{"compound": "Nb2MoAl", "space_group": "#225", "method": "PET-OMAD, quasi-harmonic to first order (on a structure that the potential relaxed and DFT didn't)", "mean linear thermal expansion at 300 K by a learned potential [10⁻⁶/K]": 9.1, "mean linear thermal expansion from 300 to 1000 K by a learned potential [10⁻⁶/K]": 9.5, "mean Grüneisen parameter at 300 K by a learned potential": 1.96, "thermal expansion along a at 300 K by a learned potential [10⁻⁶/K]": 9.1, "thermal expansion along b at 300 K by a learned potential [10⁻⁶/K]": 9.1, "thermal expansion along c at 300 K by a learned potential [10⁻⁶/K]": 9.1}